DFT results

Formula & Space group & Case & Method & Result \\
\hline
Sb$_3$Se$_4$ & R$\bar{3}$m, no. 166 & substitutional P on the Se site (3-fold site), 1-in-16 replacement & r2SCAN & density of states within about 0.4 eV of the Fermi level 0.354 states/eV per atom \\
Y$_6$As$_5$S & C2/m, no. 12 & substitutional Sc on the Y site (site 2 of 2), 1-in-18 replacement & r2SCAN & substitution energy 0.6 eV \\
Sr$_2$CaMgCu$_4$P$_4$ & C2/m, no. 12 & - & PET-OMAD-S (machine-learned potential) & shear modulus (Hill average) 45.59 GPa; Young's modulus (Hill average) 113.6 GPa; highest zone-centre vibration of the computed cell 334.5 cm⁻¹; energy of mixing from SrCaCu2P2 and SrMgCu2P2 in the P-3m1 structure 13.82 meV/atom; Poisson's ratio (Hill average) 0.246; longitudinal speed of sound in a polycrystal 5.365 km/s \\
BeZn$_3$Se$_2$S$_2$ & Cmm2, no. 35 & - & PBEsol & volume 19 Å³/atom \\